Q: What does SCAN+rVV10 give for Zn4TiZr (F-43m, cubic)?
A: The magnetic moment is 0.43 μB per atom.

Task: estimate the DFT (LDA) result for Li4NaNBr2 (R-3m, rhombohedral).
Answer: hole effective mass (harmonic mean over directions) 1.038 m_0

Task: estimate the SOGGA result for Ga3PdLa (I4mm, tetragonal) (remark: without LO-TO splitting).
Answer: highest Γ-point phonon frequency 230 1/cm

Task: estimate the DFT-r2SCAN result for YAuNiGe2 (I-4m2) (on the lattice of YCuNiGe2).
Answer: avg. NN distance rNN 2.513 angstrom and average nearest-neighbor distance at the 4-coordinate Au site 2.418 angstrom

Task: estimate the r2SCAN+rVV10 result for lead(II) oxide (Pnma, orthorhombic).
Answer: lowest zone-centre optic mode frequency (negative when imaginary) 16.45 1/cm

Q: What does DFT (LDA) give for TaAuAl (P63/mmc) (remark: doubtful: it includes the strain energy of another functional's geometry)?
A: The ΔHf is -0.23 eV per atom.

Q: What does BEEF-vdW give for ZnPtHfMg (F-43m, cubic)?
A: The Debye temperature from elastic constants is 258.8 K.

Q: What does DFT-r2SCAN give for AgIn2Sc3Se8 (R3m, rhombohedral)?
A: The conduction-band effective mass is 0.15 m_0.

Task: estimate the HISS result for AlGaHfTi (Pmmm, orthorhombic).
Answer: average DOS within approximately ±0.2 eV of the Fermi level 0.427 states/eV per atom, Fermi velocity averaged over the Fermi surface 5.920 10⁵ m/s, Voigt–Reuss–Hill shear modulus 85.13 GPa, Hill-averaged Young's modulus 207.6 GPa, Hill-averaged Poisson ratio 0.219 and polycrystalline longitudinal sound velocity 5.498 km/s

Q: What does DFT-PBEsol give for Mo7Ta (P4/mmm, tetragonal)?
A: The bulk modulus B0 is 271 GPa.

Task: estimate the MS0 result for Cu3Mg3S4Te2 (P3m1, trigonal).
Answer: volume 22.5 Å^3/atom

Task: estimate the PET-OMAD-S (machine-learned potential) result for Zr4Ta4Ag3Au (I4mm).
Answer: Voigt–Reuss–Hill shear modulus 47.64 GPa, Hill-averaged Young's modulus 127.8 GPa, highest zone-center phonon frequency of the computed cell 196.4 1/cm, energy of mixing ΔE_mix (reference states: ZrTaAg and ZrTaAu, both in space group P4/nmm) -4.042 meV atom⁻¹, Hill-averaged Poisson ratio 0.341 and polycrystalline longitudinal sound velocity 4.065 km/s

Task: estimate the PET-OMat-S (machine-learned potential) result for AlInCu2Se4 (I-42m, tetragonal).
Answer: Voigt–Reuss–Hill shear modulus 23.75 GPa, Hill-averaged Young's modulus 62.79 GPa, elastic constant C11 78.40 GPa, elastic constant C12 51.00 GPa, elastic constant C13 48.16 GPa and elastic constant C33 77.00 GPa

Task: estimate the vdW-DF3-opt2 result for NbRuIrCu (Pmmm).
Answer: volume 14.2 Å^3/atom

Task: estimate the PET-OMat-S+D3(BJ) (machine-learned potential) result for Mg2Cl3Br (Pmm2, orthorhombic).
Answer: volume 27.1 Å^3/atom

Q: What does SG4 give for TlKI2 (R3m, rhombohedral) (+1.5% [11-20] uniaxial strain)?
A: The strain energy is 0.269 meV atom⁻¹ and the axial stress under uniaxial loading (tensile positive) is 0.137 GPa.